Relaxed structures from a DFT study of atomic Cl adsorbed on Si-terminated PtSi(011) (axes b < a < c) precovered with 10.1 Si per nm²

They can include metastable forms and reference structures, such as a clean host or a free molecule. Learned potentials proposed many of the starting structures, and made any amorphous part.

A slab (ClPt48Si64), relaxed in rev-vdW-DF2 with the first 48 atoms held:
113
Lattice="13.2958 0 0 -5.9615 11.8844 0 0 0 25" pbc="T T F"
Si 6.135 1.099 6
Si 12.101 1.52 6
Si 1.321 4.07 6
Si 7.286 4.491 6
Si -3.494 7.041 6
Si 2.472 7.462 6
Si 4.988 10.012 6
Si -2.342 10.433 6
Pt 3.877 0.831 6.859
Pt 8.06 2.352 6.859
Pt -0.938 3.802 6.859
Pt 3.245 5.323 6.859
Pt 7.544 6.773 6.859
Pt -1.569 8.294 6.859
Pt 2.729 9.744 6.859
Pt 6.912 11.265 6.859
Pt 10.164 0.376 7.21
Pt 1.167 1.826 7.21
Pt 5.35 3.347 7.21
Pt 9.648 4.797 7.21
Pt 0.535 6.318 7.21
Pt 4.834 7.768 7.21
Pt -4.279 9.289 7.21
Pt 0.019 10.739 7.21
Si 7.906 0.108 8.069
Si 10.422 2.658 8.069
Si 3.091 3.079 8.069
Si 5.607 5.629 8.069
Si -1.723 6.051 8.069
Si 0.793 8.601 8.069
Si 6.758 9.022 8.069
Si -4.021 11.572 8.069
Si 4.608 0.151 9.099
Si 7.124 2.701 9.099
Si -0.206 3.122 9.099
Si 2.31 5.672 9.099
Si 8.275 6.093 9.099
Si -2.505 8.643 9.099
Si 3.461 9.065 9.099
Si 5.977 11.615 9.099
Pt 0.567 0.984 9.958
Pt 4.866 2.433 9.958
Pt 9.049 3.955 9.958
Pt 0.051 5.405 9.958
Pt 4.234 6.926 9.958
Pt 8.533 8.376 9.958
Pt -0.58 9.897 9.958
Pt 3.719 11.347 9.958
Pt 6.971 0.458 10.342
Pt 11.154 1.994 10.278
Pt 2.172 3.45 10.281
Pt 6.34 4.953 10.286
Pt -2.643 6.409 10.281
Pt 1.544 7.938 10.28
Pt 5.83 9.384 10.286
Pt -3.273 10.915 10.322
Si 8.898 1.687 11.221
Si -1.913 4.254 11.204
Si 4.079 4.662 11.228
Si 6.562 7.222 11.189
Si -0.695 7.621 11.172
Si 1.756 10.205 11.235
Si 7.758 10.63 11.2
Si 2.863 1.302 11.266
Si -0.39 1.268 12.223
Si 5.413 1.623 12.213
Si 8.069 4.165 12.208
Si 0.68 4.703 12.214
Si 3.328 7.163 12.235
Si 9.196 7.603 12.194
Si -1.539 10.132 12.187
Si 4.396 10.607 12.216
Pt 10.613 1.002 12.906
Pt 1.47 2.596 12.921
Pt 5.782 3.877 12.888
Pt 9.979 5.472 12.909
Pt 1.054 6.967 12.948
Pt 5.255 8.499 12.984
Pt -3.793 9.868 12.965
Pt 0.307 11.438 13.063
Pt -1.677 7.845 13.4
Pt 7.926 1.979 13.516
Pt -1.245 3.536 13.501
Pt 3.125 4.965 13.535
Pt 7.224 6.347 13.473
Pt 2.534 9.445 13.484
Pt 6.778 10.983 13.484
Pt 3.418 0.564 13.628
Si 7.541 8.68 14.055
Si 0.181 9.183 14.363
Si 3.954 2.774 14.532
Si 9.725 3.386 14.514
Si -0.832 5.751 14.546
Si 2.774 11.698 14.516
Si 1.221 0.357 14.635
Si 4.947 6.284 14.56
Si 11.039 0.14 15.228
Si 0.415 2.524 15.247
Si 6.263 2.933 15.211
Si 8.881 5.533 15.234
Si -1.131 11.185 15.192
Si 1.453 5.993 15.261
Si 4.181 8.462 15.285
Si -2.932 9.314 15.289
Si 6.838 0.645 15.762
Si -2.546 6.948 15.769
Si 2.285 3.869 15.944
Si 1.855 8.288 15.915
Si 7.91 10.145 15.855
Si 11.433 2.39 15.958
Si 6.634 5.208 15.967
Si 5.548 10.074 16.483
Cl 4.908 10.182 18.478

A slab (ClPt48Si64), relaxed in rev-vdW-DF2 with the first 48 atoms held:
113
Lattice="13.2958 0 0 -5.9615 11.8844 0 0 0 25" pbc="T T F"
Si 6.135 1.099 6
Si 12.101 1.52 6
Si 1.321 4.07 6
Si 7.286 4.491 6
Si -3.494 7.041 6
Si 2.472 7.462 6
Si 4.988 10.012 6
Si -2.342 10.433 6
Pt 3.877 0.831 6.859
Pt 8.06 2.352 6.859
Pt -0.938 3.802 6.859
Pt 3.245 5.323 6.859
Pt 7.544 6.773 6.859
Pt -1.569 8.294 6.859
Pt 2.729 9.744 6.859
Pt 6.912 11.265 6.859
Pt 10.164 0.376 7.21
Pt 1.167 1.826 7.21
Pt 5.35 3.347 7.21
Pt 9.648 4.797 7.21
Pt 0.535 6.318 7.21
Pt 4.834 7.768 7.21
Pt -4.279 9.289 7.21
Pt 0.019 10.739 7.21
Si 7.906 0.108 8.069
Si 10.422 2.658 8.069
Si 3.091 3.079 8.069
Si 5.607 5.629 8.069
Si -1.723 6.051 8.069
Si 0.793 8.601 8.069
Si 6.758 9.022 8.069
Si -4.021 11.572 8.069
Si 4.608 0.151 9.099
Si 7.124 2.701 9.099
Si -0.206 3.122 9.099
Si 2.31 5.672 9.099
Si 8.275 6.093 9.099
Si -2.505 8.643 9.099
Si 3.461 9.065 9.099
Si 5.977 11.615 9.099
Pt 0.567 0.984 9.958
Pt 4.866 2.433 9.958
Pt 9.049 3.955 9.958
Pt 0.051 5.405 9.958
Pt 4.234 6.926 9.958
Pt 8.533 8.376 9.958
Pt -0.58 9.897 9.958
Pt 3.719 11.347 9.958
Pt 6.971 0.457 10.339
Pt 11.159 1.997 10.273
Pt 2.171 3.446 10.284
Pt 6.341 4.954 10.288
Pt -2.644 6.411 10.282
Pt 1.543 7.936 10.276
Pt 5.837 9.388 10.282
Pt -3.276 10.918 10.333
Si 8.893 1.697 11.213
Si -1.91 4.254 11.205
Si 4.084 4.653 11.224
Si 6.577 7.219 11.192
Si -0.696 7.622 11.171
Si 1.761 10.201 11.236
Si 7.754 10.633 11.207
Si 2.852 1.305 11.284
Si -0.382 1.237 12.233
Si 5.404 1.63 12.224
Si 8.061 4.177 12.206
Si 0.682 4.696 12.213
Si 3.323 7.141 12.225
Si 9.199 7.611 12.194
Si -1.551 10.133 12.18
Si 4.384 10.601 12.215
Pt 10.614 1.016 12.889
Pt 1.453 2.592 12.94
Pt 5.788 3.894 12.903
Pt 9.972 5.474 12.9
Pt 1.054 6.966 12.939
Pt 5.236 8.444 12.925
Pt -3.803 9.881 12.985
Pt 0.301 11.422 13.039
Pt -1.677 7.844 13.402
Pt 7.916 1.973 13.512
Pt -1.247 3.536 13.495
Pt 3.125 4.958 13.527
Pt 7.247 6.404 13.496
Pt 2.551 9.437 13.498
Pt 6.713 10.905 13.455
Pt 3.397 0.574 13.64
Si 7.627 8.715 14.206
Si 0.209 9.176 14.35
Si 9.726 3.391 14.492
Si -0.811 5.737 14.543
Si 4.96 6.282 14.538
Si 2.772 11.693 14.512
Si 3.966 2.763 14.55
Si 1.227 0.14 14.731
Si 10.971 0.27 15.236
Si 0.43 2.387 15.216
Si 6.275 2.937 15.223
Si 8.897 5.541 15.235
Si -1.102 11.223 15.167
Si 1.475 5.993 15.26
Si 4.191 8.448 15.272
Si -2.807 9.279 15.254
Si 6.859 0.659 15.781
Si -2.498 6.913 15.807
Si 2.252 3.822 15.882
Si 5.91 10.099 15.855
Si 11.459 2.483 15.992
Si 6.645 5.215 15.971
Si 1.868 8.298 15.96
Si -4.989 9.992 16.256
Cl -4.722 9.449 18.271

A slab (ClPt48Si64), relaxed in rev-vdW-DF2 with the first 48 atoms held:
113
Lattice="13.2958 0 0 -5.9615 11.8844 0 0 0 25" pbc="T T F"
Si 6.135 1.099 6
Si 12.101 1.52 6
Si 1.321 4.07 6
Si 7.286 4.491 6
Si -3.494 7.041 6
Si 2.472 7.462 6
Si 4.988 10.012 6
Si -2.342 10.433 6
Pt 3.877 0.831 6.859
Pt 8.06 2.352 6.859
Pt -0.938 3.802 6.859
Pt 3.245 5.323 6.859
Pt 7.544 6.773 6.859
Pt -1.569 8.294 6.859
Pt 2.729 9.744 6.859
Pt 6.912 11.265 6.859
Pt 10.164 0.376 7.21
Pt 1.167 1.826 7.21
Pt 5.35 3.347 7.21
Pt 9.648 4.797 7.21
Pt 0.535 6.318 7.21
Pt 4.834 7.768 7.21
Pt -4.279 9.289 7.21
Pt 0.019 10.739 7.21
Si 7.906 0.108 8.069
Si 10.422 2.658 8.069
Si 3.091 3.079 8.069
Si 5.607 5.629 8.069
Si -1.723 6.051 8.069
Si 0.793 8.601 8.069
Si 6.758 9.022 8.069
Si -4.021 11.572 8.069
Si 4.608 0.151 9.099
Si 7.124 2.701 9.099
Si -0.206 3.122 9.099
Si 2.31 5.672 9.099
Si 8.275 6.093 9.099
Si -2.505 8.643 9.099
Si 3.461 9.065 9.099
Si 5.977 11.615 9.099
Pt 0.567 0.984 9.958
Pt 4.866 2.433 9.958
Pt 9.049 3.955 9.958
Pt 0.051 5.405 9.958
Pt 4.234 6.926 9.958
Pt 8.533 8.376 9.958
Pt -0.58 9.897 9.958
Pt 3.719 11.347 9.958
Pt 6.972 0.459 10.34
Pt 11.156 1.998 10.275
Pt 2.171 3.454 10.284
Pt 6.335 4.948 10.28
Pt -2.64 6.413 10.277
Pt 1.549 7.939 10.267
Pt 5.839 9.39 10.287
Pt -3.291 10.912 10.33
Si 8.892 1.698 11.225
Si -1.903 4.253 11.21
Si 4.078 4.661 11.243
Si 6.577 7.213 11.175
Si -0.693 7.623 11.169
Si 1.779 10.199 11.232
Si 7.748 10.637 11.249
Si 2.88 1.305 11.255
Si -0.401 1.252 12.225
Si 5.435 1.635 12.218
Si 8.064 4.164 12.207
Si 0.692 4.695 12.217
Si 3.325 7.161 12.228
Si 9.215 7.628 12.2
Si -1.571 10.122 12.166
Si 4.417 10.637 12.227
Pt 10.612 1.051 12.902
Pt 1.463 2.571 12.908
Pt 5.78 3.897 12.898
Pt 9.974 5.472 12.884
Pt 1.061 6.978 12.92
Pt 5.251 8.482 12.931
Pt -3.797 9.905 13.02
Pt 0.28 11.388 12.995
Pt -1.683 7.843 13.403
Pt 7.901 1.982 13.537
Pt -1.227 3.565 13.524
Pt 7.25 6.349 13.472
Pt 2.555 9.492 13.503
Pt 6.714 10.956 13.549
Pt 3.458 0.589 13.62
Pt 3.129 4.98 13.58
Si 7.558 8.66 14.076
Si 0.206 9.156 14.332
Si 9.731 3.412 14.514
Si -0.808 5.768 14.545
Si 2.777 11.735 14.521
Si 1.25 0.397 14.61
Si 3.981 2.783 14.565
Si 5.003 6.23 14.563
Si 6.282 2.941 15.246
Si 8.919 5.564 15.23
Si 4.301 8.426 15.224
Si -1.027 11.27 15.166
Si 10.971 0.276 15.265
Si 0.427 2.545 15.254
Si 1.456 5.988 15.273
Si -2.671 9.305 15.299
Si -2.483 6.938 15.826
Si 1.909 8.277 15.783
Si -4.996 10.13 15.804
Si 6.911 0.703 15.884
Si 11.449 2.493 16.01
Si 2.302 3.867 15.987
Si 6.684 5.21 15.992
Si 5.86 10.126 16.032
Cl 1.926 9.12 17.716

A slab (ClPt48Si64), relaxed in rev-vdW-DF2 with the first 48 atoms held:
113
Lattice="13.2958 0 0 -5.9615 11.8844 0 0 0 25" pbc="T T F"
Si 6.135 1.099 6
Si 12.101 1.52 6
Si 1.321 4.07 6
Si 7.286 4.491 6
Si -3.494 7.041 6
Si 2.472 7.462 6
Si 4.988 10.012 6
Si -2.342 10.433 6
Pt 3.877 0.831 6.859
Pt 8.06 2.352 6.859
Pt -0.938 3.802 6.859
Pt 3.245 5.323 6.859
Pt 7.544 6.773 6.859
Pt -1.569 8.294 6.859
Pt 2.729 9.744 6.859
Pt 6.912 11.265 6.859
Pt 10.164 0.376 7.21
Pt 1.167 1.826 7.21
Pt 5.35 3.347 7.21
Pt 9.648 4.797 7.21
Pt 0.535 6.318 7.21
Pt 4.834 7.768 7.21
Pt -4.279 9.289 7.21
Pt 0.019 10.739 7.21
Si 7.906 0.108 8.069
Si 10.422 2.658 8.069
Si 3.091 3.079 8.069
Si 5.607 5.629 8.069
Si -1.723 6.051 8.069
Si 0.793 8.601 8.069
Si 6.758 9.022 8.069
Si -4.021 11.572 8.069
Si 4.608 0.151 9.099
Si 7.124 2.701 9.099
Si -0.206 3.122 9.099
Si 2.31 5.672 9.099
Si 8.275 6.093 9.099
Si -2.505 8.643 9.099
Si 3.461 9.065 9.099
Si 5.977 11.615 9.099
Pt 0.567 0.984 9.958
Pt 4.866 2.433 9.958
Pt 9.049 3.955 9.958
Pt 0.051 5.405 9.958
Pt 4.234 6.926 9.958
Pt 8.533 8.376 9.958
Pt -0.58 9.897 9.958
Pt 3.719 11.347 9.958
Pt 6.965 0.457 10.349
Pt 11.157 1.997 10.282
Pt 2.171 3.446 10.28
Pt 6.347 4.969 10.291
Pt -2.66 6.41 10.262
Pt 1.54 7.924 10.28
Pt 5.842 9.387 10.284
Pt -3.281 10.911 10.313
Si -0.708 7.616 11.127
Si 2.892 1.303 11.245
Si 8.893 1.695 11.231
Si -1.913 4.261 11.205
Si 4.099 4.642 11.22
Si 6.592 7.227 11.223
Si 1.758 10.197 11.199
Si 7.759 10.614 11.202
Si -0.395 1.219 12.217
Si 5.503 1.667 12.228
Si 8.08 4.179 12.208
Si 0.692 4.676 12.206
Si 3.285 7.127 12.209
Si -1.594 10.113 12.196
Si 4.361 10.599 12.209
Si 9.183 7.68 12.27
Pt 10.61 1.009 12.903
Pt 1.457 2.556 12.911
Pt 5.831 3.959 12.928
Pt 9.957 5.474 12.879
Pt 1.017 6.96 12.946
Pt 5.173 8.427 12.882
Pt -3.835 9.995 13.005
Pt 0.281 11.361 13.034
Pt -1.747 7.862 13.286
Pt 6.702 10.887 13.431
Pt 7.921 1.981 13.546
Pt -1.235 3.503 13.484
Pt 3.129 4.927 13.506
Pt 2.475 9.463 13.471
Pt 3.503 0.642 13.579
Pt 7.289 6.503 13.551
Si 0.135 9.132 14.304
Si 9.765 3.406 14.52
Si -0.755 5.686 14.511
Si 4.943 6.318 14.503
Si 7.571 8.755 14.497
Si 2.832 11.704 14.501
Si 1.283 0.194 14.601
Si 4.046 2.801 14.562
Si 11.067 0.084 15.229
Si 0.467 2.397 15.211
Si 1.512 5.952 15.248
Si 4.069 8.464 15.207
Si -0.921 11.576 15.187
Si 6.336 3.028 15.274
Si 8.959 5.595 15.253
Si -3.995 9.977 15.536
Si -2.366 6.97 15.638
Si 7.072 0.835 15.926
Si 11.486 2.342 15.941
Si 2.299 3.808 15.9
Si 1.807 8.257 15.948
Si 5.889 9.848 15.913
Si 6.674 5.327 15.99
Si -1.78 9.316 16.055
Cl -1.238 9.565 18.079
